## CeCr₂B₆ [No. 71]
DFT-r2SCAN results
states at the Fermi level: 0.32 per eV per atom

## Sc₂SeBr₂ [No. 166]
r2SCAN+rVV10 results
states at the Fermi level: 0.47 per eV per atom

## Pd₆Ge₂S [No. 189]
DFT-r2SCAN results
states at the Fermi level: 0.33 per eV per atom

## ScRuIn [Cmcm]
DFT-r2SCAN results
states at the Fermi level: 0.20 per eV per atom

## Ca3Pt2Ga3 [Cmcm]
DFT-r2SCAN results
states at the Fermi level: 0.55 per eV per atom

## Sr2CuGa7 [P-4m2]
DFT-r2SCAN results
states at the Fermi level: 0.27 per eV per atom

## enargite-type Cu₃SbS₄
DFT-r2SCAN results
states at the Fermi level: 0.034 per eV per atom

## Pd₈Bi₂P [No. 71]
DFT-r2SCAN results
states at the Fermi level: 0.37 per eV per atom